Simulation summary

Compound; Space group; System; Method; Vacuum work function [eV]
Ga₂Zn₂Pt₂Mg(11-20) surface; R-3m; film 6.5 angstroms in thickness; r2SCAN; 4.45
AlGa₂Mn₃(010) surface; Cmmm; film 11.4 angstroms in thickness; HSE06; 4.35
Sr₆SiSn₂(10-10) surface; P-62m; film 22.4 angstroms in thickness; HSE06; 2.25
Ga8Sn; I4/mmm; (100) surface, 8.7 Å film; r2SCAN; 4.32